Simulation summary

PbFCl-type NdOCl / HSE06 / density: 5.82 g/cm³ / energy above competing phases: -166 meV/atom
ZnTa27WSi8N40 (P3m1) / r2SCAN / density: 11.65 g/cm³ / energy above competing phases: 62 meV/atom / cohesive energy: 7.13 eV/atom / states at Fermi level: 0.05 per eV per atom
Cs5H4 (P-3m1) / r²SCAN+rVV10 / density: 3.31 g/cm³ / energy above competing phases: 43 meV/atom / cohesive energy: 1.69 eV/atom / states at Fermi level: 0.15 per eV per atom
Pt2In3 (P-3m1) / r2SCAN / density: 12.13 g/cm³ / energy above competing phases: 14 meV/atom / cohesive energy: 4.31 eV/atom / states at Fermi level: 0.20 per eV per atom